First-principles data

Compound	Symmetry	System	Functional	Remark	Work function [eV]	measured
C2TaW	-	thin (11-20)-oriented layer, thickness ≈ 7 Å	HISS	-	4.51	-
orthorhombic La2PdRh2(100) surface	Immm, no. 71	6.9-Å-thick slab	r²SCAN	-	3.10	-
tetragonal BaCu2GaS4(100) surface	I-42m, no. 121	15.8-Å-thick slab	HSE	doubtful: the cell's symmetry or starting geometry may have kept it from a lower structure	5.71	-
tetragonal InPdZr6(100) surface	I4/mmm, no. 139	4.4-Å-thick slab	r²SCAN	-	3.90	-
WReSe3S	-	sheet	r²SCAN	doubtful	4.11	-
BaRh2In	-	(10-10) film, about 12 Å thick (on the ordered crystal's own axes), with Co for the outermost Rh	LDA	-	2.56	-
hexagonal CuSe2(10-10) surface	P63/mmc, no. 194	9.8-Å-thick slab	LDA	-	5.31	-
tetragonal Cu5Pd2Rh(100) surface	I4/mmm, no. 139	5.7-Å-thick slab	LDA	-	5.23	-
Ag6Au5Ga	-	thin (001)-oriented layer, film thickness ca. 12 Å, Miller indices {110} in the underlying tetragonal lattice, In substitution at the outermost Ag positions	r²SCAN	doubtful	4.25	-
tetragonal NiPt8(100) surface	I4/mmm, no. 139	12.3-Å-thick slab	GGA-PBEsol	-	5.37	-
TiRh6Al5	Cmmm	(010) surface, 6.3 Å film	mBEEF	-	4.93	-
trigonal MoN2Ta(10-10) surface	P-3m1, no. 164	12.4-Å-thick slab	mBEEF	-	4.17	-
orthorhombic SiTi5(100) surface	Cmmm, no. 65	5.9-Å-thick slab	BEEF-vdW	-	4.03	-
orthorhombic Co3NbTi2(001) surface	Imma, no. 74	17.6-Å-thick slab	HSE	-	4.28	-
9R Cu(10-11) surface	-	10.8-Å-thick slab	LDA	-	5.05	Cu (Fm-3m): work function 4.65 eV (clean metal electrode)
P	-	substitutional O (O_P) in a sheet, substitution level 1/48	HSE	doubtful: the cell isn't fully relaxed	4.91	-
AgCl6Tl2V	-	thin (10-10)-oriented layer, thickness ≈ 12 Å, indices referred to the ordered cell, Br substituted for the outermost Cl	GGA-PBEsol	-	4.97	-
Co3SnTa2	-	thin (10-10)-oriented layer, thickness ≈ 13 Å, indices referred to the ordered cell	GGA-PBEsol	-	4.51	-
CF2Ti2 MXene	-	2D sheet, 1 monolayer	rVV10	-	4.90	-
monoclinic Hf2NbTe6	C2/m, no. 12	2D sheet, 2-layer slab	LDA	-	4.95	-
In2AlSb3	Cm	(010) surface, 8.6 Å film	HSE12s+SOC	-	4.38	-
MgPd2Sc3	-	thin (110)-oriented layer, thickness ≈ 12 Å	GGA-PBEsol	-	3.67	-
monoclinic Au6Pd2Ta(100) surface	C2/m, no. 12	11.7-Å-thick slab	MS-B86bl	-	4.55	-
Nb2Mo3S7Se3	-	neutral S vacancy (site 6 of 7) in a sheet, 30-atom cell	LDA	doubtful	6.02	-